Q: What does LDA give for W3CrO12 (tungsten chromium oxide) (Cm, monoclinic)?
A: The volume per atom is 13 A^3/atom.

Q: What does r2SCAN+rVV10 give for intermetallic Ta3NbW2Cu2 (Pmm2, orthorhombic)?
A: The ΔH_f is 0.0 eV atom⁻¹.

Task: estimate the r2SCAN result for intermetallic BaMn2Sn2 (I4/mmm, tetragonal).
Answer: density of electronic states g(E) within roughly 0.2 eV on either side of the Fermi level 0.221 states/eV per atom and largest on-site spin moment 4.099 Bohr magnetons

Task: estimate the r2SCAN+rVV10 result for La2SeO5 (Aem2, orthorhombic) (remark: doubtful).
Answer: harmonic average of the effective mass of holes over crystal directions 5.595 m₀

Task: estimate the SevenNet-l3i5 (machine-learned potential) result for CuNiCo2O4 (copper nickel cobalt oxide) (P2/m, monoclinic).
Answer: bulk modulus K 94 GPa

Q: What does PET-OMat-S (machine-learned potential) give for YIr2Ge2 (P4/nmm)?
A: The G_H is 46.24 GPa, the Young's modulus (Voigt–Reuss–Hill average) is 126.5 GPa, the C11 is 210.5 GPa, the C12 is 128.9 GPa, the C13 is 130.6 GPa and the C33 is 235.6 GPa.

Q: What does HSEsol give for intermetallic Rb3KZn2Pb2 (Pm, monoclinic) (on the lattice of Rb3KCd2Pb2)?
A: The computed E_g^dir is 0.652 eV.

Task: estimate the r2SCAN result for Heusler VFe2Al (+0.5% biaxial strain in the (001) plane).
Answer: strain energy 0.874 meV per atom and average in-plane stress (tensile positive) 2.548 GPa